Simulation summary

According to transition-state theory on r²SCAN+rVV10, the reaction O-H* + HfCpCl3 → O-Hf(C5H5)Cl2* + HCl (HfCpCl3 = trichloro(cyclopentadienyl)hafnium) at a full inhibitor layer of (dimethylamino)trimethylsilane (bound by SiMe3(NMe2) + H* → SiC3H9* + C2H7N; 2.5 per nm²) on amorphous HfO2 with 6.7 OH per nm² (1.19 nm² cell, gas at 10 Pa) (remark: not checked against measurements; from a constrained structure, not a true saddle; one patch of a glass that a learned potential made; with estimated vibrations) has a log₁₀ of the Arrhenius prefactor for the surface reaction starting from the adsorbed state, in s⁻¹, at 250 °C of 11.1 and a log10 of the rate constant from the adsorbed state in s⁻¹ at 250 °C of -2.7.
At the r²SCAN+rVV10//rev-vdW-DF2 level, Si2Cl6* on Si-terminated NiSi2(111) (remark: the same calculation in rev-vdW-DF2 missed its lab check) shows a binding energy to the surface (negative if bound) of -0.51 eV and an E_f [HCl(g)/SiH4(g)/H2(g) reference] of -5.43 eV.
According to r²SCAN+rVV10, a bilayer of H-WSTe (S-W-Te from the bottom) on WSe2 in AbA BaB stacking (sites lettered from the bottom, anions in capitals, strained to a common lattice) (remark: not checked against measurements) has a vacuum-aligned VBM at Γ (upper-side vacuum) of -3.794 eV, a proportion of the valence-band-edge state localised in layer 1 from the bottom of 62 %, a proportion of the valence-band-edge state localised in layer 2 from the bottom of 38 %, a conduction band edge at a fraction 0.56 of the path from Γ to K with respect to the vacuum level above the slab of -3.052 eV, a layer 1 character of the conduction-band minimum (bottom layer = 1) of 3 % and a layer 2 character of the conduction-band minimum (bottom layer = 1) of 97 %.
At the r²SCAN+rVV10 level, B3-type GaN with cation-site occupancies of 16.7% Zn and 16.7% Zr (no applied stress, one SQS realization with cell contents Ga32Zn8Zr8N48) shows a unit-cell volume per cation site of 24.11 Å³.
According to r²SCAN+rVV10, the etch step (*O)3SiF + PF3(g) → (*O)2SiF2 + *OPF2 (PF3 breaking the Si-O back bond) on amorphous SiO2 with 4.1 OH per nm² (at the Si that starts bonded to F at 1.58, O at 1.60, O at 1.61 and O at 1.63 Å, whose 1.63 Å bond breaks, 1.45 nm² cell) (remark: not checked against measurements; one patch of a glass that a learned potential made; one site of one small amorphous model; the reference surface relaxed to a lower form; the surface is metastable, as it has a lower form) has an E_ads = E(surface + reactant) − E(surface) − E(reactant) of -0.44 eV and a ΔE (separated reactants → product) of -1.29 eV.
At the r²SCAN level, a free-standing 1.03 nm diameter [010] nanowire of PtSi (Pnma) (20 atoms per repeat, as Pt10Si10, 300 K, current along the wire) (remark: not checked against measurements) shows a G_ball (ΔE_F = -0.2 eV) of 5.06 G₀, a G_ball (ΔE_F = -0.1 eV) of 5.13 G₀, a G_ball (ΔE_F = +0.1 eV) of 5.84 G₀ and a G_ball (ΔE_F = +0.2 eV) of 6.42 G₀.
At the optB88-vdW//rev-vdW-DF2 level, SiH3SiH2SiH2* → SiH2SiH2* + SiH3* on Si-terminated tetragonal MoSi2(112) (remark: not checked against measurements) shows a reaction energy for separately adsorbed reactants and products of -0.80 eV.
According to HSE06 ΔSCF on r²SCAN+rVV10 geometries, a Si atom (bonded to 3 Cl and Si, and to O of the surface) of intact adsorbed Si2Cl6 on hydroxylated α-Al2O3(0001), with 15.3 bridging OH per nm² (coverage 0.73 per nm²) (remark: its lab check passed, but had no case like this; partly dissociated, with a bond stretched by over 18%; a bond of the surface opens) has a Si 2p3/2 core-level binding energy (CLBE, from the surface's pre-adsorption vacuum level, aligned to one measured peak) of 106.34 eV.
According to PBEsol on r²SCAN geometries, an extra Ru atom in amorphous ZrO2 (Fermi level at mid-gap) (remark: not checked against measurements; a learned potential made the glass) has a q of the most stable charge state of 2 e.
According to HSE06, the (As_Ge + v_O) complex in rutile germanium dioxide (global-minimum configuration found for each charge state) (remark: the pair may not be bound; not checked against measurements) has a relaxation volume for q = +3, E_F at the VBM of 5.4 Å³, a charge-state +3 relaxation volume, Fermi level pinned to the conduction band edge of 30.7 Å³, a gradient of formation energy against tensile biaxial strain, (001) plane, charge +3, p-type limit (E_F at VBM) of -132 meV/% and a strain coefficient of the formation energy for uniaxial stress along [100], tension positive, charge state q = +3, E_F = VBM of -36 meV/%.
According to PBEsol, zinc-blende boron phosphide (F-43m, No. 216) has a B self-force constant (same in all directions) of 19.6 eV/Å².
According to LAK on r²SCAN geometries, an O atom (neighbours Ga at 1.85 Å (which has 4 O), Ga at 1.89 Å (4 O), Ga at 1.97 Å (3 O); 3.5 Å from the defect) at an O vacancy holding one H (charge 0; as H on metal; the missing O was bonded to 1 Ga and 3 Zn; nearest metals Ga at 1.6 Å, Zn at 2.0 Å, Zn at 2.1 Å, Zn at 2.8 Å and Ga at 3.2 Å) in non-crystalline Ga-Zn oxide of metal composition Ga:Zn = 1:5 (remark: a learned potential made the glass; this form is never the stable one in HSE06) has a s-like net spin within the atom's PAW radius of 0.006 electrons and an α minus β p-electron population in the atom's PAW sphere of 0.038 electrons.